Simulation summary

Hf4 Ni1 Pd7 Zn4 [P-43m, No. 215], on the lattice of Hf4NiPd7Sn4
functional: MGGAC
average DOS within approximately ±0.4 eV of the Fermi level: 0.610 states/eV per atom